{"formula": "Ti5Zn2Al", "sg": "I4/mmm", "xc": "PET-MAD-S 1.6 (machine-learned potential)", "compression modulus [GPa]": 107}
{"formula": "BaSr2Fe2SnO9", "sg": "P-3m1", "xc": "MACE-MPA-0 (machine-learned potential)", "compression modulus [GPa]": 128}
{"formula": "Pd8Te", "sg": "I4/mmm", "xc": "PET-MAD-S 1.6 (machine-learned potential)", "compression modulus [GPa]": 158}
{"formula": "K2NiTe2", "sg": "C2/m", "xc": "DFT-PBEsol", "compression modulus [GPa]": 26}
{"formula": "Cd3HgSeS3", "sg": "Amm2", "xc": "DFT-PBEsol", "compression modulus [GPa]": 59}
{"formula": "Ge2Si5C", "sg": "I-4", "xc": "DFT-PBEsol", "compression modulus [GPa]": 107}
{"formula": "Co4As3PS4", "sg": "Cm", "xc": "PET-OMat-S (machine-learned potential)", "compression modulus [GPa]": 135}
{"formula": "Co2Ag3Cu", "sg": "P3m1", "xc": "SevenNet-0 (machine-learned potential)", "compression modulus [GPa]": 119}